{"formula": "4H-carborundum", "case": "F-Ga pair (F(C)–Ga(Si)), 4H polytype, charge +1, spin 1/2, on the hexagonal site of Si and the quasi-cubic site of C, about C1 symmetry, nucleus: C with 4 Si at 1.88 to 1.89 Å, 4.59 Å from the atom with the most spin", "xc": "PBEsol on HSE06 geometries", "remark": "this charge is never the stable one", "isotropic HFCC for ¹³C [MHz]": 15.8, "dipolar part of the ¹³C hyperfine interaction, (A∥ − A_iso)/2 [MHz]": 1.33, "site spin magnetisation (Voronoi-cell integration) [electrons]": 0.015}
{"formula": "amorphous SiO2 with 4.1 OH per nm²", "case": "band of the twist of CH2 bonded to C and N (mixed with the wag of CH2 bonded to C and N; the higher in wavenumber of 2 such; one mode per cell) at the reacting site before the step O-H* + (O)2Hf(NEtMe)2* → (O)3Hf(NEtMe)* + HNEtMe (earlier: Hf(NEtMe)4 binds at O-H and loses NEtMe as HNEtMe, then the grafted group loses NEtMe as HNEtMe to another O-H), 1.5 nm² cell", "xc": "PBEsol", "remark": "such values missed their lab check in r2SCAN+rVV10; one small patch, and a learned potential made the glass", "harmonic vibrational wavenumber ν̃ [cm⁻¹]": 1283}
{"formula": "amorphous BN (sp²-bonded) containing one interstitial Rh atom", "case": "charge 0, mean over cells' lowest sites", "xc": "r²SCAN+rVV10 on r²SCAN geometries", "remark": "not checked against measurements; the glass is a bond-switching model; the guest binds to a flaw of the glass in some cells; the glass settled further in some cells", "E_sol (ref. bulk Rh) [eV]": 1.17, "solution energy relative to a free rhodium atom [eV]": -4.62}
{"formula": "fivefold site of GaF3(01-12)", "case": "reaction Ga* + 3 F* + 2 HBr(g) → Ga vacancy + GaFBr2(g) + 2 HF(g) at a top Ga atom (originally bonded to 5 F), 2.01 nm² cell", "xc": "HSE06-D3(BJ)//r²SCAN+rVV10", "remark": "r2SCAN+rVV10 missed its lab check on which materials etch", "overall reaction energy per atom removed [eV]": 3.00}
{"formula": "bilayer of GaSe-type GaInS2 (S-In-Ga-S from the bottom) on GaSe midway between AbbA BaaB and AbbA CbbC stacking", "case": "sites lettered from the bottom, anions in capitals, strained to a common lattice", "xc": "LDA", "remark": "not checked against measurements", "relative stacking energy (reference: AbbA BaaB) [meV per unit cell]": 15.36, "interlayer distance between facing atomic planes [Å]": 3.123, "potential step ΔV (upper minus lower vacuum) [mV]": 283.5}
{"formula": "gas-phase dissociative ionization e⁻ + Cu(nacnac)(PF3) → Cu(nacnac)⁺ + PF3 + 2 e⁻", "case": "nacnac: N,N'-dimethyl-2,4-pentanediiminato", "xc": "r²SCAN-D4//ωB97X-D3(BJ)", "remark": "not checked against measurements", "0 K thermochemical threshold energy [eV]": 8.27}
{"formula": "W at the Cu(111)/TiN(111) coincidence interface with N-terminated TiN", "case": "one solute atom per 0.66 nm², matched at 4:3 surface cells, rotated by 30°, TiN strained by -2.4% and -2.4%", "xc": "r2SCAN", "remark": "not checked against measurements; an idealized interface, with no sites tried inside the TiN; the two sides sheared, so it depends on the coverage", "fracture-surface segregation energy of a solute in Cu, from a bulk substitutional site to the Cu fracture surface, negative if bound [eV]": 0.04}
{"formula": "the reaction SiH4* + Cl* → SiH3* + HCl* on Ni-terminated δ-Ni2Si(100) (axes b < a < c) precovered with 5.7 Cl per nm²", "case": "1.05 nm² cell", "xc": "RPBE//rev-vdW-DF2", "remark": "an adsorbed state may be short-lived; the barrier may be too high, as the path starts above the reactants' lowest state", "reverse Ea relative to isolated adsorbed products [eV]": 1.34}
{"formula": "N on O's site with added H near the interface of amorphous Al2O3 on amorphous InGa3Zn2O8", "case": "0.2 Å into the amorphous InGa3Zn2O8 from interface 1", "xc": "r2SCAN", "remark": "one site in one model; includes a wider rearrangement of the stack; the passivant doesn't stay bonded at the defect; not checked against measurements", "dissociation energy for release of a free H atom, defect charge q = +2 in both initial and final states [eV]": 3.29}
{"formula": "O dangling bond (backed by one Si) with added H near the interface of amorphous SiO2 on monolayer MoS2", "case": "0.5 Å into the amorphous SiO2 from interface 1", "xc": "r²SCAN+rVV10", "remark": "one site in one model; includes a wider rearrangement of the stack; the defect moves or rebonds away from this site; a lower structure may be missing; the same calculation in HSE06 missed its lab check", "dissociation energy for release of a free H atom, defect charge q = 0 in both initial and final states [eV]": 5.02, "passivation energy relative to a free H atom (positive for binding), EF at the valence-band edge of monolayer MoS2 [eV]": 4.24}
{"formula": "reaction of aqueous F⁻ and NH4⁺ with Si(SiH3)2(OH)-H that breaks its Si-H bond (a cluster representing silicon)", "case": "3 further explicit waters, etchant at 1 mol/L, its parts already together, associative path", "xc": "r²SCAN-D4/SMD//B3LYP-D4", "remark": "this method missed its lab check", "free energy of the pre-reaction complex with respect to the isolated reactants at 25 °C [kJ mol⁻¹]": 11.7, "ΔG‡(TS1) vs. separated reactants (Si–F formation, 25 °C) [kJ mol⁻¹]": 39.0, "ΔG(separated reactants → intermediate adduct) at 25 °C [kJ mol⁻¹]": 34.5, "ΔG(TS2, Si–H cleavage + H transfer) vs. separated reactants at 25 °C [kJ mol⁻¹]": 52.7, "Gibbs free energy of the product complex relative to the separated reactants at 25 °C [kJ mol⁻¹]": -55.2}
{"formula": "Sc at the Σ11 symmetric tilt grain boundary of bcc Mo with boundary plane (332) and tilt axis [1-10]", "case": "one solute atom per 0.93 nm²", "xc": "RPBE", "remark": "only its sign in r2SCAN was checked against measurements", "Rice-Wang change in work of separation per solute atom, solute at its most stable site on either fracture surface (negative if embrittling) [eV]": -0.90}
{"formula": "hafnium zirconate", "sg": "Pc", "case": "Ga-Ti pair (Ga(Hf)–Ti(Hf)), polar orthorhombic phase, Hf and Zr in alternate (001) planes, charge 0, spin 1/2, about C1 symmetry, nucleus: Zr with 7 O at 2.03 to 2.29 Å, 3.53 Å from the atom with the most spin", "xc": "PBEsol on HSE06 geometries", "remark": "hardly checked against measurements for such a metal; a lower, rearranged state exists; the isotropic part lacks core polarization", "anisotropic component (A∥ − A_iso)/2 of the ⁹¹Zr hyperfine tensor [MHz]": -0.52}
{"formula": "Cu at the Rh(111)/TiN(001) coincidence interface", "case": "substituting for Rh 1.3 Å from the interface plane, one solute atom per 1.00 nm², matched at 16:11 surface cells, rotated by 4.3°, TiN strained by 2.4% and -0.8%", "xc": "r2SCAN", "remark": "not checked against measurements; an idealized interface, with no sites tried inside the TiN", "segregation energy ΔE_seg from a bulk Rh substitutional site (negative if bound) [eV]": -0.22}
{"formula": "surface reaction SiH3Cl* → SiH3* + Cl* over NiSi(111) (Ni/Si termination) at an iPr-amd coverage of 1.3 per nm²", "case": "1.54 nm² cell, iPr-amd: N,N'-diisopropylacetamidinate", "xc": "RPBE//rev-vdW-DF2", "remark": "the clean surface was searched harder than the layer; only an estimate, as no saddle converged; the clean surface's cell may differ in width; it binds differently on the clean surface", "ΔΔE_TS (covered − clean, each vs. gas phase) [eV]": 0.27}
{"formula": "indium gallium zinc oxide", "sg": "P2/m", "case": "Sn-W pair (Sn(In)–W(In)), with its cations ordered, on the In site with 6 O neighbours at a mean 2.19 Å and the In site with 6 O neighbours at a mean 2.19 Å, net spin 1 μB at charge +3 and 2 μB at charge +2, in a metastable form at charge +2", "xc": "HSE06", "remark": "the pair isn't bound at some charges; from an extrapolated curve; such barriers missed their lab check, and real ones can be far lower", "classical thermal barrier for electron capture from the 1D configuration-coordinate model, starting charge state +3 [eV]": 0.04, "non-radiative electron-capture barrier by Marcus theory, starting from charge state +3 [eV]": 0.04, "classical barrier for hole capture at charge state +2 (configuration-coordinate diagram) [eV]": 0.53, "Marcus activation energy for hole capture by the defect in charge state +2 [eV]": 0.48}
{"formula": "cobalt disilicide", "sg": "Fm-3m", "case": "F interstitial (F(i)), most stable site, F next to 2 Si, host Co displaced off the lattice sites, F taken from HF with release of H2", "xc": "r2SCAN", "remark": "not checked against measurements", "solution energy without ZPE correction [eV]": 2.10, "solution energy E_sol including zero-point energy [eV]": 2.03}
{"formula": "B diffusion toward the bulk at the Si-terminated NiSi2(111) surface", "case": "2.0 B atoms/nm², from its most stable site on the surface to that up to 2.58 Å deep", "xc": "BEEF-vdW on rescaled rev-vdW-DF2 geometries", "remark": "not checked against measurements; a lower route may have been missed; the saddle leads to a state with a displaced host atom", "Ea (overall, without ZPE) [eV]": 0.74}
{"formula": "rock-salt magnesium monoxide", "case": "Al-vacancy pair (Al(Mg)–V(Mg)), charge 0, spin 1/2, about Cs symmetry, nucleus: O with 6 Mg at 2.08 to 2.14 Å, 2.94 Å from the atom with the most spin, mean of 2 alike", "xc": "HSE06", "remark": "HSE06, which gave the structure, may spread the hole too far; its structure isn't quite that of the measured centre", "¹⁷O hyperfine coupling (Axx + Ayy + Azz)/3 [MHz]": -1.90, "A_dip(¹⁷O) (A∥ = A_iso + 2A_dip) [MHz]": -4.58, "¹⁷O nuclear quadrupole coupling e²Qq/h [MHz]": -0.61, "asymmetry of the EFG tensor": 0.61, "site spin magnetisation (Voronoi-cell integration) [electrons]": 0.025, "p contribution to the site's PAW-sphere spin magnetisation [electrons]": 0.022}
{"formula": "gaseous NbPhCl4", "case": "name: tetrachloro(phenyl)niobium", "xc": "ωB97M-V without VV10//ωB97X-D3(BJ)", "dipole moment [D]": 2.38}
{"formula": "InAlP2", "sg": "P-4m2", "case": "O dopant on a P site (O(P))", "xc": "DD-RSH-CAM", "remark": "this method missed its lab check", "max. stable charge state q [e]": 1, "lowest stable charge state [e]": -1}
{"formula": "Ti–N bond cleavage in Ti(OH)3-NHTi(OH)3 (a cluster model of an oxidized titanium nitride surface) by HBr in aqueous solution", "case": "3 further explicit waters, etchant at 1 mol/L, its parts already together, a path on which the metal first binds the new group", "xc": "ωB97M-V/C-PCM//B3LYP-D4", "remark": "this method missed its lab check; no saddle was found, so a constrained structure stands in for it; includes the metal's uptake of water; the metal may hold too few waters; forms with a further bridge, which can be much lower, were left out", "ΔG_TS2 relative to the free reactants (Ti-N breaking, T = 25 °C) [kJ mol⁻¹]": -48.3}
{"formula": "HF attack on a Ti(OH)3-OTi(OH)3 cluster representing TiO2 with Ti–O bond rupture in aqueous medium", "case": "6 further explicit waters, etchant at 1 mol/L, a path on which the metal first binds the new group", "xc": "r²SCAN-D4/SMD//B3LYP-D4", "remark": "this method missed its lab check; includes the metal's uptake of water; the metal may hold too few waters; forms with a further bridge, which can be much lower, were left out", "free energy of the pre-reaction complex with respect to the isolated reactants at 25 °C [kJ mol⁻¹]": -24.5, "ΔG‡(TS1) vs. separated reactants (Ti–F formation, 25 °C) [kJ mol⁻¹]": 1.7, "ΔG(separated reactants → intermediate) at 25 °C, with the bond still intact and a new ligand other than water on the metal [kJ mol⁻¹]": -51.9, "ΔG_TS2 relative to the free reactants (Ti-O breaking, T = 25 °C) [kJ mol⁻¹]": -5.8, "Gibbs free energy of the product complex relative to the separated reactants at 25 °C [kJ mol⁻¹]": -14.1}
{"formula": "I* on Ru(0001) with 2.9 pre-adsorbed CH2CHCH2* per nm²", "case": "1.02 nm² cell", "xc": "RPBE//rev-vdW-DF2", "remark": "the same calculation in rev-vdW-DF2 missed its lab check on clean surfaces", "chemisorption or physisorption energy (negative if bound) [eV]": -2.73, "E_ads − E_ads(clean surface), positive if weaker [eV]": 0.24}